With r2SCAN+SOC, we obtain for MgCd4Te5 (space group I-4m2) an undoped electrical conductivity over relaxation time along the a axis at 900 K of 0.0019 ×10¹⁸ per Ω m s and an intrinsic σ/τ along c at 900 K of 0.0016 ×10¹⁸ per Ω m s.
Calculations on half-Heusler FeZrTe with r2SCAN meta-GGA yield an optical permittivity ε_opt of 18.6, a lattice contribution to the permittivity ε_latt of 15.4, a refractive index of 4.31, a birefringence of 0.000, a reflectivity below the band gap of 0.389 and an optical polarizability of 11.3 Å³ per formula unit.
Calculations on PdSO₄ (space group C2/c) (calculated at 600 K) with r2SCAN meta-GGA yield a 50% thermal conductivity accumulation frequency at 100 nm grain size of 58 1/cm and a 90% thermal conductivity accumulation frequency at 100 nm grain size of 188 1/cm.
With r2SCAN meta-GGA, we obtain for MgCdS₂ (space group Cm) a V/N of 24 Å³ per atom.